hybrid DFT (HSE06) run on Y3ScO6 (R-3) finished: computed minimum vertical gap between the valence and conduction bands = 6.23 eV, computed band gap in the presence of spin-orbit coupling = 6.21 eV, calculated density = 4.83 g/cm³, energy relative to competing phases = -5 meV/atom
DFT (PBEsol) run on Li5Ni3N3 (P-62m) finished: resistivity of a square wire of width 8 nm at 300 K = 2.0 μΩ·cm